Simulation summary

We ran r²SCAN on PtCuS2 (P4/mmm, No. 123) and found that its lattice constant a is 3.513 Å, its lattice constant c is 4.933 Å, its density is 8.802 g/cm³, its mean distance to the nearest neighbour is 2.467 Å and its mean distance from S to its 6 nearest neighbours is 2.478 Å.
When the (100) surface plane of Mo4Re (C2/m, No. 12) (slab thickness = 19.1 Å) is calculated with GGA-PBEsol, the density of states within about 0.2 eV of the Fermi level is 0.849 states/eV per atom.
When a 2D slab of HfZrS2Te2 (Pm, No. 6) (thickness 1 layer) is calculated with optB88-vdW (remark: doubtful), the work function is 5.09 eV.
When the (001) surface plane of titanium mononitride (slab thickness = 6.3 Å) is calculated with r²SCAN, the density of states within about 0.2 eV of the Fermi level is 0.386 states/eV per atom.
We ran PET-OMat-S (machine-learned potential) on the (001) surface plane of SrLaI4 (C2/c, No. 15) (slab thickness = 6.2 Å) and found that its surface energy is 0.19 J/m².
When the (010) surface plane of AlCu (P21/m, No. 11) (slab thickness = 6.8 Å) is calculated with MACE-MPA-0 (machine-learned potential), the surface energy is 1.30 J/m².
We ran r²SCAN on Pd2Pt2Cd8MgZn3 (Fmm2, No. 42) (remark: doubtful: it includes the strain energy of another functional's geometry) and found that its formation energy is -0.23 eV per atom.
When C11b FeAl2 is calculated with MEAM (force field), the volume is 13.8 Å³ per atom.
When GaAl5P4Sb2 (P1) is calculated with PBEsol+D3, the calculated widest gap near the Fermi level is 0.293 eV and the calculated gap between filled and empty levels is 0.293 eV.
We ran HSE06+D3(BJ)-ATM on the (10-10) surface of Sc2InN3 (P-3m1) (5.6 Å film) and found that its electron affinity is 3.24 eV.
When the (11-20) surface plane of CoAlO3 (R-3, No. 148) (slab thickness = 7.2 Å) is calculated with GGA-PBEsol, the mean distance to the nearest neighbour is 1.837 Å, the distance between the film's outermost nuclei is 6.636 Å and the shortest distance between two atoms is 1.780 Å.
We ran GGA-PBEsol on the (110) surface of ZrPtSi (F-43m) (10.7 Å film) and found that its electron affinity is 3.80 eV.